formula & symmetry & theory & remark & mean electron mass [m_e] \\
\hline
KNaLi2Te2 & P4mm & PBEsol & - & 0.24 \\
BaRhO$_6$I & P312 & r²SCAN+D3(BJ) & doubtful & 1.24 \\
SbOCl2Br & C2/m & HSE06+D3(BJ) & - & 1.13 \\
RbLi2F3 & I4/mmm, No. 139 & r2SCAN & - & 0.57 \\
Ba2HgP2 & I4/mmm & r2SCAN & - & 0.39 \\
Hf$_2$N$_2$S & P6$_3$/mmc & PBEsol & - & 0.44 \\
Pb2Mg2S3Se & R-3m & r2SCAN & - & 0.38 \\
ordered Cd$_{0.5}$Zn$_{0.5}$SiSb$_{0.5}$P$_{1.5}$ & P1 & PBEsol & - & 0.28 \\